transition-state theory on r²SCAN+rVV10 predicts that the reaction O-H* + Ru(acac)3 → O-Ru(acac)2* + Hacac (Ru(acac)3 = tris(acetylacetonato)ruthenium) at a full inhibitor layer of acetic acid (bound by AcOH + OH* → C2H3O2* + H2O; 3.4 per nm²), less one molecule per cell, on a-SiO2 with an OH site density of 4.1 sites/nm² (1.45 nm² supercell, gas pressure 10 Pa) (remark: not checked against measurements; crowded by its periodic images; from a constrained structure, not a true saddle; one patch of a glass that a learned potential made; the slab has a lower form; the top may be a constrained point on the way into the layer; with estimated vibrations) has a log10 of the net rate per site in s⁻¹, ignoring competing reactions (150 °C) of -12.3, a log10 of the net rate per site in s⁻¹, ignoring competing reactions (250 °C) of -10.9 and a log10 of the net rate per site in s⁻¹, ignoring competing reactions (350 °C) of -9.9.